DFT results

Sr2Cu3O4Br2 (space group I4/mmm) / PBEsol+U / ε_∞: 5.12 / ionic contribution to the dielectric constant: 5.00 / refraction index: 2.26 / birefringence δ: 0.526 / below-gap reflectance: 0.150 / electronic polarisability: 27.2 Å³ per formula unit
Ba1 S4 Sr3 (space group Cmmm) / r²SCAN and r²SCAN+rVV10 / ε_∞: 4.34 / ionic contribution to the dielectric constant: 6.67 / refraction index: 2.08 / birefringence δ: 0.002 / below-gap reflectance: 0.124 / electronic polarisability: 28.8 Å³ per formula unit
Mn1 O4 Pd1 (space group C2/m) / r²SCAN+U+rVV10 and HSE06 / ε_∞: 7.50 / ionic contribution to the dielectric constant: 5.81 / refraction index: 2.74 / birefringence δ: 1.318 / below-gap reflectance: 0.216 / electronic polarisability: 10.7 Å³ per formula unit
silver dithionate (AgSO₃) (space group P2₁/c) / DFT-HSE06 / ε_∞: 2.77 / refraction index: 1.66 / birefringence δ: 0.030 / below-gap reflectance: 0.062 / electronic polarisability: 6.74 Å³ per formula unit
Ba1 Co1 Nd2 O5 (space group Immm) / r²SCAN+U and HSE06 (remark: has imaginary modes) / ε_∞: 4.22 / refraction index: 2.05 / birefringence δ: 0.029 / below-gap reflectance: 0.119 / electronic polarisability: 16.7 Å³ per formula unit / highest LO frequency of the IR-active modes: 752 cm-1
DyAsTe (space group Pnma) / DFT-r2SCAN / ε_∞: 18.2 / ionic contribution to the dielectric constant: 6.58 / refraction index: 4.27 / birefringence δ: 0.597 / below-gap reflectance: 0.385 / electronic polarisability: 15.4 Å³ per formula unit
Bi2TiO5 (space group Pnma) / DFT-r2SCAN (remark: has imaginary modes) / ε_∞: 5.32 / ionic contribution to the dielectric constant: 32.6 / refraction index: 2.31 / birefringence δ: 0.166 / below-gap reflectance: 0.156 / electronic polarisability: 17.2 Å³ per formula unit
Ag2 In1 S4 Sc1 (space group I-4) / DFT-r2SCAN / ε_∞: 6.01 / ionic contribution to the dielectric constant: 3.11 / refraction index: 2.45 / birefringence δ: 0.009 / below-gap reflectance: 0.177 / electronic polarisability: 29.1 Å³ per formula unit
Na3Ca3InP4 (space group P63mc) / DFT-r2SCAN / ε_∞: 6.59 / ionic contribution to the dielectric constant: 8.27 / refraction index: 2.57 / birefringence δ: 0.134 / below-gap reflectance: 0.193 / electronic polarisability: 41.8 Å³ per formula unit
fergusonite terbium orthotantalate / DFT-r2SCAN / ε_∞: 4.31 / ionic contribution to the dielectric constant: 14.4 / refraction index: 2.08 / birefringence δ: 0.116 / below-gap reflectance: 0.122 / electronic polarisability: 9.29 Å³ per formula unit
H6 Li1 N3 Na2 (space group P4₂/m) / DFT-HSE06 / ε_∞: 2.59 / refraction index: 1.61 / birefringence δ: 0.018 / below-gap reflectance: 0.055 / electronic polarisability: 8.65 Å³ per formula unit
orthorhombic silicon(IV) selenide / r²SCAN and r²SCAN+rVV10 / ε_∞: 4.82 / ionic contribution to the dielectric constant: 1.23 / refraction index: 2.20 / birefringence δ: 0.457 / below-gap reflectance: 0.140 / electronic polarisability: 11.2 Å³ per formula unit
Ba3 Ge1 O1 (space group I4/mcm) / DFT-HSE06 / ε_∞: 16.1 / refraction index: 4.02 / birefringence δ: 0.517 / below-gap reflectance: 0.362 / electronic polarisability: 30.3 Å³ per formula unit
SrLaMgTaO6 (space group Pc) / DFT-HSE06 / ε_∞: 3.96 / refraction index: 1.99 / birefringence δ: 0.023 / below-gap reflectance: 0.110 / electronic polarisability: 15.1 Å³ per formula unit
Al2SeO6 (space group Pnnm) / DFT-HSE06 / ε_∞: 3.32 / refraction index: 1.82 / birefringence δ: 0.121 / below-gap reflectance: 0.085 / electronic polarisability: 8.82 Å³ per formula unit
UMo5O16 (space group P2) / r²SCAN+U and HSE06 / ε_∞: 6.00 / ionic contribution to the dielectric constant: 9.74 / refraction index: 2.45 / birefringence δ: 0.612 / below-gap reflectance: 0.176 / electronic polarisability: 43.8 Å³ per formula unit
Ca3 Cu3 O16 P4 (space group P2₁/c) / r²SCAN and HSE06 / ε_∞: 2.90 / refraction index: 1.70 / birefringence δ: 0.077 / below-gap reflectance: 0.068 / electronic polarisability: 29.4 Å³ per formula unit / highest LO frequency of the IR-active modes: 1186 cm-1
DyP5 (space group P21/m) / DFT-HSE06 / ε_∞: 10.5 / refraction index: 3.25 / birefringence δ: 0.178 / below-gap reflectance: 0.280 / electronic polarisability: 22.2 Å³ per formula unit
Ca2CrN3 (space group P-1) / DFT-r2SCAN / ε_∞: 6.56 / ionic contribution to the dielectric constant: 9.11 / refraction index: 2.56 / birefringence δ: 0.438 / below-gap reflectance: 0.192 / electronic polarisability: 12.6 Å³ per formula unit
calcium selenate (CaSeO₄) (space group Cmce) / DFT-HSE06 / ε_∞: 2.74 / refraction index: 1.66 / birefringence δ: 0.074 / below-gap reflectance: 0.061 / electronic polarisability: 7.26 Å³ per formula unit
Cu1 La1 Mg1 Te3 (space group P2₁/m) / r²SCAN and r²SCAN+rVV10 / ε_∞: 9.38 / ionic contribution to the dielectric constant: 9.22 / refraction index: 3.06 / birefringence δ: 0.300 / below-gap reflectance: 0.258 / electronic polarisability: 29.4 Å³ per formula unit
Al3 Cr1 Mg2 S8 (space group R-3m) / r²SCAN and HSE06 / ε_∞: 5.41 / ionic contribution to the dielectric constant: 4.41 / refraction index: 2.33 / birefringence δ: 0.095 / below-gap reflectance: 0.159 / electronic polarisability: 37.5 Å³ per formula unit
copper strontium tin selenide (SrCu₂SnSe₄) (space group I222) / DFT-HSE06 / ε_∞: 6.98 / refraction index: 2.64 / birefringence δ: 0.311 / below-gap reflectance: 0.203 / electronic polarisability: 31.7 Å³ per formula unit
K2GeF6 (space group P-3m1) / DFT-HSE06 / ε_∞: 1.99 / refraction index: 1.41 / birefringence δ: 0.011 / below-gap reflectance: 0.029 / electronic polarisability: 7.44 Å³ per formula unit [experiment: refractive index 1.381 (single crystal, at 589 nm, along c)]